Computed values

formula & system & method & remark & total-energy difference, final state (relaxed slab, departed species at rest) minus initial state (undisturbed slab, free projectile) [eV] \\
\hline
bare (100) face of Si with tilted dimers in p(2×2) periodicity & one impact of a neutral 35 eV Ar atom, incident along the normal, on a line that passes 1.79 Å from Si at the top and 0.84 Å from Si 1.4 Å below the top, slab at 0 K & r²SCAN & not checked against measurements; not converged with the k-mesh; one trajectory, not a mean & 6.88 \\